DFT results

Co3Ni (Pm-3m), (111) slab, d_slab = 10.0 Å by GGA-PBEsol => magnetization M 1.43 μB per atom
Y2BiO2 (I4/mmm), Re substituting for Y, 1 in 10 by mBEEF => D(E) averaged from about 0.4 eV below to about 0.4 eV above E_F 0.218 states/eV per atom, spin polarisation near the Fermi level -23.08 %, total spin magnetic moment of the cell 1.008 μ_B, max. atomic spin moment m_s 0.881 μ_B
Sr2MgBi2 (Cmc21) by HSE => a-axis lattice constant 4.870 Å, cell parameter along the b axis 18.18 Å, c 8.105 Å, mass per unit volume 5.715 g/cc, average nearest-neighbor distance 3.116 Å, shortest interatomic distance d_min 2.908 Å
CrB-type YSi (Cmcm) by HSE => D(E) averaged from about 0.4 eV below to about 0.4 eV above E_F 0.406 states/eV per atom
BaFeNiP2 (Imm2), K_Ba, 1/6 substitution by GGA-PBEsol => ΔE_sub 1.43 eV
Sr2PdO4 (Pbam), (010) slab, d_slab = 4.9 Å by GGA-PBEsol => E_surf 1.46 J/m^2
Hf4CuZn (P4/mcc), (101) slab, d_slab = 3.9 Å by GGA-PBEsol => work function φ 3.89 eV
ZrBrCl, Se_Cl in a sheet, x_Se = 12.5% by HSE => total spin magnetic moment of the cell 1 μ_B, max. atomic spin moment m_s 0.468 μ_B
Ta2Pt (I4/mmm), (110) surface, 9.9 Å film by vdW-DF-C09 => D(E) averaged from about 0.2 eV below to about 0.2 eV above E_F 1.069 states/eV per atom
CaLa3Se4 (Pm-3m), neutral Ca vacancy, 32-atom cell by r²SCAN => average nearest-neighbor outward relaxation at the defect site 0.103 Å, maximum change in position of a host atom 0.103 Å
In3GaP2Sb2 (P1), Si_Ga, 1/4 substitution by r²SCAN+D3(BJ)-ATM+SOC => calculated HOMO-LUMO energy gap ΔE_HL 0.000 eV
MgB4 (Pnma), Br_B (5-fold site), 1/32 substitution by DFT-LDA => ΔE_sub 4.96 eV
Ni2Sn3 (P63/mmc), (0001) slab, d_slab = 18.5 Å by r²SCAN => E_surf 0.91 J/m^2
Ta4Ga2C, (100)-oriented slab, ca. 7 Å thick, in the ordered crystal's own setting, outermost Ta sites occupied by Nb by rMS-RPBEl => D(E) averaged from about 0.2 eV below to about 0.2 eV above E_F 0.688 states/eV per atom
VPt8 (I4/mmm), Ge substituting for Pt (next to 10 Pt and 2 V), 1 in 24 by SevenNet-0 (machine-learned potential) => ΔE_sub -0.78 eV
Hf2TaS4Se2 (P-3m1), Te_S (site 1 of 2), x_Te = 6.25% by r²SCAN+D3(BJ) (remark: doubtful: the k-mesh, or the interpolation on it, may be too coarse) => D(E) averaged from about 0.4 eV below to about 0.4 eV above E_F 0.254 states/eV per atom